First-principles data

hybrid DFT (HSE06) predicts that Fe on Ga's site next to S on N's site in wurtzite GaN (P63mc) (charge 0, spin 2, about Cs symmetry, nucleus: Ga with 4 N at 1.91 to 1.97 Å, 3.15 Å from the atom with the most spin, mean of 2 alike) (remark: the isotropic part lacks core polarization) has an isotropic ⁶⁹Ga hyperfine coupling a of 14.5 MHz and an axial ⁶⁹Ga hyperfine coupling b (A∥ = a + 2b) of 0.90 MHz. PBEsol on HSE06 geometries gives the (In<sub>Ga</sub>–V<sub>Ga</sub>) defect complex in monoclinic Ga<sub>2</sub>O<sub>3</sub> (charge -1, spin 1, on the Ga site with 4 O at a mean 1.84 Å and the Ga site with 6 O at a mean 2.00 Å, about Cs symmetry, nucleus: Ga with 6 O at 1.91 to 2.09 Å, 1.98 Å from the atom with the most spin, mean of 2 alike) (remark: the isotropic part lacks core polarization) an isotropic ⁶⁹Ga hyperfine coupling a of -45.9 MHz and an axial ⁶⁹Ga hyperfine coupling b (A∥ = a + 2b) of -0.20 MHz. r2SCAN on HSE06 geometries predicts that Ru<sub>Ga</sub> in cubic GaP (charge -1, spin 1, about C3v symmetry, nucleus: Ga with 4 P at 2.37 to 2.38 Å, 3.73 Å from the atom with the most spin, mean of 3 alike) (remark: the ground state is unsure; the isotropic part lacks core polarization; in a test radical the isotropic part was over 25% off the all-electron value) has an isotropic ⁶⁹Ga hyperfine coupling a of -14.0 MHz and an axial ⁶⁹Ga hyperfine coupling b (A∥ = a + 2b) of -0.85 MHz.